First-principles data

Au₂ZnAl₂ (#59), (010) surface, film 6.5 angstroms in thickness
functional: HISS+SOC
calculated band gap Eg: 0.0 eV

Zr₂GaN (#160), (11-20) surface, film 6.4 angstroms in thickness
functional: HSE06
calculated band gap Eg: 0.0 eV

WRh₂ (#141), (001) surface, film 5.7 angstroms in thickness
functional: HSE06
calculated band gap Eg: 0.0 eV

W₂RuPt (#139)
functional: r2SCAN+SOC
calculated band gap Eg: 0.0 eV

Ag₃PTe₄ (#31), (100) surface, film 8.7 angstroms in thickness
functional: BLYP
calculated band gap Eg: 1.0 eV

ordered Hf₃Te₀.₅S₀.₅ (#23)
functional: HSE06
calculated band gap Eg: 0.0 eV

scheelite-type SrWO₄, (101) surface, film 4.9 angstroms in thickness
functional: HISS
calculated band gap Eg: 7.2 eV

Zr₃C, (11-20) film, ~8 Å thick, outermost Zr replaced by Hf
functional: HSE06
calculated band gap Eg: 0.0 eV